Compound & Method & Remark & ΔE to the next level [meV] \\
\hline
Si with Bi impurities at a level of 1×10¹⁵ atoms/cm³ & VASP (r2SCAN) & the next with an even envelope & 27.0 \\
InP:Cd (N_Cd = 1.2×10¹⁵ cm⁻³, ε = +0.52%) & effective-mass theory with HSE06 parameters and dopant level & the next with an even envelope & 25.2 \\